Computed values

According to PBEsol, Fe3Co2Pd (space group P4/mmm) has an electronic DOS in a window of about ±0.2 eV centered on the Fermi energy of 0.652 states/eV per atom, a spin polarization around the Fermi energy of -55.75 % and a maximum atom-resolved spin moment of 2.842 μ_B.
According to PBE, B2 TiPt has an electronic DOS in a window of about ±0.2 eV centered on the Fermi energy of 1.463 states/eV per atom and a Fermi-surface average of vF of 3.786 10⁵ m/s.
At the PBE+D3(BJ) level, Li2C3 (space group C2/m) shows an electronic DOS in a window of about ±0.2 eV centered on the Fermi energy of 0.144 states/eV per atom.
According to rSCAN, HfAl (space group P4/mmm) (in the TiAl lattice) has an electronic DOS in a window of about ±0.2 eV centered on the Fermi energy of 0.652 states/eV per atom and a Fermi-surface average of vF of 5.691 10⁵ m/s.